Computed values

gas-phase reaction MoO2Br2 + Si(OH)3(Si(OH)3) → MoO2(Si(OH)3)Br + SiBr(OH)3, second reactant: a molecular model of an oxygen vacancy, which is an Si-Si bond; surface modeled: silica by ωB97X-D3(BJ) → length of the reacting Mo–Br bond in the first reactant 2.38 angstrom, Mayer bond order of the reacting Mo-Br bond in the first reactant 1.03, q(Mo) (Hirshfeld, reactant 1) 0.83 e, reacting Si–Si bond distance in reactant 2 2.32 angstrom, Mayer bond order of the reacting Si–Si bond in the second reactant 0.88, Hirshfeld partial charge on Si at the reaction site of the second reactant 0.42 e